Simulation summary

Al₂CuSbTe₂ (I4̄m2), temperature: 300 | Boltzmann equation in PET-MAD (on a structure that the potential relaxed and DFT didn't) | mean free path above which phonons carry half of the heat at 300 K (Boltzmann transport, machine-learned potential): 171.9 nm
zircon-type ScVO4 (I41/amd), temperature: 300 | Boltzmann equation in PET-OMAD (on a structure that the potential relaxed and DFT didn't) | mean free path above which phonons carry half of the heat at 300 K (Boltzmann transport, machine-learned potential): 2.8 nm